Simulation summary

According to RPBE//rev-vdW-DF2, the reaction CH3CCHC(C)O* → CH3CCHCC* + O* on Mo(321) (remark: not checked against measurements) has an energy change of the surface reaction, each species adsorbed on its own of -1.59 eV. According to transition-state theory on RPBE//r²SCAN+rVV10, the etch step (*N)2SiF2 + H2O(g) → (*N)SiF2(OH) + *NH (H2O breaking the Si-N back bond; once the site has reacted with 1 HF) on amorphous Si3N4 with 4.3 NH2 and 4.3 NH per nm² (at the Si that starts bonded to F at 1.59, F at 1.60, N at 1.72 and N at 1.73 Å, whose 1.72 Å bond breaks, 1.16 nm² cell) (remark: r2SCAN+rVV10 missed its lab check on barriers; its edge-sharing tetrahedra may be unusually reactive; one patch of a glass that a learned potential made; one site of one small amorphous model; the surface is metastable, as it has a lower form) has a log10 of the reaction rate per free site in s⁻¹ from the gas phase at 1 Torr and 25 °C of -23.1, a log10 of the reaction rate per free site in s⁻¹ from the gas phase at 1 Torr and 250 °C of -12.4, a log10 of the reaction rate per free site in s⁻¹ from the gas phase at 1 Torr and 600 °C of -6.5 and a log10(k/s⁻¹) for barrier crossing from the adsorbed state at 25 °C of -15.0. At the r²SCAN+rVV10 level, one H2 molecule in amorphous Si2N2O network (at one cell's bottleneck, in a ring of 5 Si and 5 N atoms, centred 2.09 Å from the nearest atom of the undisturbed glass, closest contact H to O 2.21 Å, at the transition state) (remark: a learned potential made the glass) shows a highest harmonic vibrational wavenumber of the guest in the rigid glass of 4380 cm-1, a guest harm. vib. freq. (2nd highest, glass fixed) of 1030 cm-1, a 3rd highest harmonic normal-mode frequency of the gas species with the glass network fixed of 750 cm-1, a harmonic wavenumber ν̃ of the 4th highest guest mode in a rigid glass matrix of 690 cm-1 and a harmonic wavenumber ν̃ of the 5th highest guest mode in a rigid glass matrix of 540 cm-1. According to r²SCAN-D4//ωB97X-D3(BJ), the gas-phase dissociative electron attachment e⁻ + B(O)Me → BMe + O⁻ (remark: not checked against measurements) has a reaction threshold energy from thermochemistry at 0 K of 7.96 eV. At the r²SCAN-D4//ωB97X-D3(BJ) level, the gas-phase dissociative electron attachment e⁻ + MgHEt → MgH⁻ + C2H5 (remark: not checked against measurements) shows a reaction threshold energy from thermochemistry at 0 K of 1.37 eV. At the GGA-PBEsol level, Ag diffusing interstitially in rock-salt magnesium oxide (path: the lowest for long-range travel, charge +1) (remark: not checked against measurements) shows an E_mig of 0.09 eV. According to PBEsol on r²SCAN+rVV10 geometries, a T-phase (P4mm) PbTiO3 (001) layer between two grounded V (001) contacts (16 cation planes thick, ending in TiO2 below and PbO above, bcc V strained to fit the film, abrupt single-domain model, polarized away from the top interface) (remark: not checked against measurements; the electrode is strained by up to 7.9%; sensitive to the k-mesh; carriers spilled into the film in r2SCAN+rVV10, so barriers and fields reflect a pinned band edge, not the interface) has a through-thickness electric field in the film (positive along P, negative against it) of -1.0 MV/cm. According to ωB97M-V//ωB97X-D3(BJ), gas-phase negative ion formation via e⁻ + WHCl3 → WHCl2 + Cl⁻ (remark: not checked against measurements) has a reaction threshold energy from thermochemistry at 0 K of 0.69 eV. At the HSE06-D3(BJ)//r²SCAN+rVV10 level, the reaction C6H11O* + H* → C6H12O at a full inhibitor layer of 3-hexyne (bound by hexyne + H* → C6H11*; 3.0 per nm²) on hydroxylated (-111) surface of monoclinic ZrO2, with 4.5 bridging OH groups per nm² (1.33 nm² cell) (remark: r2SCAN+rVV10 missed its lab check on layers' densities and losses) shows an activation barrier of 1.29 eV, a reaction energy with products adsorbed of 1.09 eV, an overall reaction energy to the desorbed, non-interacting products of 2.32 eV and a by-product desorption energy of 1.23 eV. According to HSE06 + Boltzmann transport with a constant mean free path, NbRh (space group P4/mmm) (r2SCAN structure) (remark: the same calculation in r2SCAN missed its lab check; the lattice has imaginary phonons at 295 K in one or more functionals) has a 295 K ordinary Hall coeff. (low field, B along a, − for electrons, + for holes) of 0.873 ×10⁻¹⁰ m³/C, an ordinary weak-field Hall coefficient at 295 K with the field along the c axis (negative for electron-like carriers) of 0.522 ×10⁻¹⁰ m³/C and an ordinary Hall coefficient R0 in the weak-field limit at 295 K, averaged over directions (negative for electron-like carriers) of 0.756 ×10⁻¹⁰ m³/C. At the HISS level, interstitial H complexed with a substitutional Sb atom in c-silicon (net spin 0 μB at charge +2 and 1 μB at charge +1) (remark: one charge is never the lowest (negative U); the pair isn't bound at some charges; this method missed its lab check) shows a (2+/1+) level relative to the valence band maximum of 0.89 eV and a (2+/1+) level's depth below the conduction band minimum of 0.54 eV. According to B2GP-PLYP-D3(BJ)//ωB97X-D3(BJ), the gas-phase ion-pair formation e⁻ + OsBr2 → OsBr⁺ + Br⁻ + e⁻ (remark: not checked against measurements) has a reaction threshold energy from thermochemistry at 0 K of 8.74 eV. According to RPBE ΔSCF on r²SCAN+rVV10 geometries, a Mo atom (in Cl3Mo; bonded to 3 Cl, and to 4 Si and 3 Co of the surface) of reacted MoCl5 (split into Cl3Mo (on Co and Si), Cl (on Co and Si) and Cl (on Si)) on uncovered (111) face of CoSi2 with a terminal silicon–cobalt–silicon trilayer (coverage 0.91 per nm²) (remark: its lab check passed, but had no case like this; its calibration, in a metal, may not carry over; other products may be lower; less sure for a transition metal in a compound) has a Mo 3d5/2 core-level binding energy (CLBE, Fermi-level reference, aligned to one measured peak) of 227.50 eV. At the r²SCAN+rVV10 level, the etch step (*NH)(*O)2SiF + H(g) → (*O)2SiHF + *NH• (H• breaking the Si-N back bond, from the Si side; NH in place of one of the site's O neighbours) on α-cristobalite SiO2(101) with 4.9 ≡Si-OH per nm² (one OH per surface Si bearing it) (1.63 nm² cell) (remark: the product is barely a minimum) shows a bond distance of the new Si–H bond in the final state of 1.47 angstrom. According to r²SCAN with semicore states, an In atom (bonded to 5 O at 2.10 to 2.18 Å) (the 2nd highest in coupling of 3 such) in amorphous In-Ga-Zn-O (In:Ga:Zn = 10:1:1) (defect-free, quenched sample 2) (remark: such values missed their lab check, which had only other elements; a learned potential made the glass) has a C_Q (e²qQ/h) of ¹¹⁵In of 182 MHz. According to CCSD(T)//ωB97X-D3(BJ), the production of CF3⁻ plus AlCl2 by dissociative attachment of a free electron to vapor-phase Al(CF3)Cl2 (remark: not checked against measurements) has a reaction threshold energy from thermochemistry at 0 K of 1.54 eV.